With r2SCAN, we obtain for Sc2Cu3Zn (#194) a nearest-neighbour spacing d(Cu–Cu) of 2.50 Å, a shortest Cu–Zn distance of 2.52 Å and a shortest Sc–Cu distance of 2.87 Å.